First-principles data

formula	space group	method	result	measured
YZr3B8	P6/mmm	DFT-r2SCAN	density 5.81 g cm⁻³; energy above the convex hull of competing phases -4 meV/atom; cohesive energy Ec 6.84 eV/atom; DOS at the Fermi level 0.15 per eV per atom	-
C₁₇H₅₀Br	P1	r2SCAN+rVV10	density 0.90 g cm⁻³; energy above the convex hull of competing phases 44 meV/atom; cohesive energy Ec 3.86 eV/atom; DOS at the Fermi level 0.04 per eV per atom	-
F₂OV	Cmcm	r2SCAN+U+rVV10	density 3.71 g cm⁻³; energy above the convex hull of competing phases 100 meV/atom	F2OV (phase not stated): density = 3.396 g/cm³ (293 K, pycnometry)
BaPRb	Pbcn	r2SCAN+rVV10	density 4.01 g cm⁻³; energy above the convex hull of competing phases 23 meV/atom; cohesive energy Ec 3.08 eV/atom	-
NiS₂	P-3m1	r2SCAN+rVV10	density 4.35 g cm⁻³; energy above the convex hull of competing phases 113 meV/atom; cohesive energy Ec 4.03 eV/atom; DOS at the Fermi level 0.41 per eV per atom	NiS2 (vaesite, Pa-3): density = 4.46 g/cm³ (Ni-saturated phase, X-ray lattice data)
GaInPb₂	P2/c	DFT-r2SCAN	density 9.15 g cm⁻³; cohesive energy Ec 2.68 eV/atom; DOS at the Fermi level 0.446 per eV per atom	-
Bi₄CsHf₃Sb	P3m1	DFT-r2SCAN	density 8.85 g cm⁻³; energy above the convex hull of competing phases 51 meV/atom; cohesive energy Ec 3.84 eV/atom; DOS at the Fermi level 0.50 per eV per atom	-
Ga₂P₂Sr	P2/m	DFT-r2SCAN	density 4.29 g cm⁻³; energy above the convex hull of competing phases -12 meV/atom; cohesive energy Ec 3.65 eV/atom	-